First-principles data

amorphous In-Ga oxide (In:Ga = 1:5), Ga atom (bonded to 5 O at 1.82 to 2.01 Å), defect-free, quenched sample 5 | r2SCAN with semicore states (remark: such values missed their lab check; a learned potential made the glass) | ⁷¹Ga quadrupolar coupling constant C_Q 22.2 MHz
germanium-I, substitutional Nb dopant (Nb$_{\mathrm{Ge}}$) | r2SCAN with HSE06 band edges (remark: an unsure finite-size correction; spin-orbit coupling matters here, and is left out; less sure for a partly filled d or f shell; this method missed its lab check) | ε(0/−) − E$_v$ 0.15 eV | E$_c$ − ε(0/−) 0.60 eV
hydroxylated m-HfO$_2$($\bar{1}$11) with terminal and bridging OH coverages of 2.3 and 2.3 nm⁻², N atom (in C16H40N4Ta; bonded to 2 C and Ta; one of 2 alike) of reacted Ta(NtBu)(NEt2)3 (turned into C16H40N4Ta (with H from the slab, on O)), adsorbate coverage of 0.57 per nm² | HSE06 ΔSCF on r2SCAN+rVV10 geometries (remark: its lab check passed, but had no case like this; other products may be lower) | N 1s BE (vs. E$_{vac}$ of the adsorbate-free surface, one-point calibration to experiment) 402.62 eV
θ-CuAl$_2$ with W substituted on Cu sites at the (112)[1$\bar{1}$0] symmetric tilt grain boundary, solute on the Cu site 1.5 Å away from the interface plane, boundary area of 0.83 nm² per solute atom | r2SCAN meta-GGA (remark: not checked against measurements) | segregation energy E$_{seg}$ (zero: solute substituting in bulk CuAl$_2$, negative: bound) -0.83 eV
NiSi2 in Fm-3m, H trapped at a vacancy of Si, H next to 1 Ni and 1 Si | PBEsol on rescaled r2SCAN geometries (remark: not checked against measurements) | binding energy of interstitial hydrogen to the vacancy excluding ZPE (positive for attraction) 1.01 eV | trapping energy of interstitial hydrogen at the vacancy (positive if trapping is favourable, including r2SCAN zero-point energy) 0.96 eV
Ir(100) with adsorbed CHC(C)CHO | RPBE//rev-vdW-DF2 (remark: the same calculation in rev-vdW-DF2 missed its lab check) | formation energy referenced to gas-phase CH$_4$, H$_2$O and H$_2$ 6.27 eV
HCl attack on a Sc(OH)F(H$_2$O)-NHSc(OH)$_2$(H$_2$O) cluster representing ScN with Sc–N bond rupture in aqueous medium, 3 extra explicit H2O, [preassociated etchant] = 1 M, via initial coordination of the entering group to the metal | B3LYP-D4/C-PCM (remark: this method missed its lab check; the metal has fewer neighbors than in many solids, so may react far more easily than its film; the metal may hold too few waters; ωB97M-V's barriers on metals are below measured ones; forms with a further bridge, which can be much lower, were left out) | Gibbs energy change at 25 °C on going from the structure at the foot of the ωB97M-V barrier to the one at its top 50.6 kJ/mol
Pca2₁ Hf$_{0.5}$Zr$_{0.5}$O$_2$ with 3.12% Ba on cation sites, compensated by vacancies on 1.56% of O sites, (001) film, -2% biaxial strain, Zr$_{16}$Hf$_{15}$BaO$_{63}$ SQS cell, homogeneous polarization switching via Pbcm with O crossing the cation planes | r2SCAN meta-GGA (remark: not checked against measurements) | transition-state energy for polarization switching, relative to the initial polar state 133.8 meV per formula unit | energy difference between the reversed and initial states at fixed dopant positions 0.7 meV per formula unit | spontaneous polarisation along c, taken as half the switched charge 63.2 μC/cm2